Computed values

When Si-terminated IrSi(011) (axes b < a < c) precovered with 5.1 OH per nm² with adsorbed atomic H (cell cross-section 1.57 nm^2) is calculated with r²SCAN+rVV10//rev-vdW-DF2 (remark: the same calculation in rev-vdW-DF2 missed its lab check on clean surfaces), the formation energy (against H2(g)) is -0.76 eV and the change in adsorption energy from the clean surface (positive if weaker) is -0.23 eV.